First-principles data

CaZnIn5 (P4/mmm) / r²SCAN / mean density of states in a window of roughly ±0.4 eV centred on EF 0.390 states/eV per atom
Ba2Pt6GaAs (R-3m), neutral Ba self-interstitial, calculated in a cell of 30 atoms / HSE / mean density of states in a window of roughly ±0.4 eV centred on EF 0.248 states/eV per atom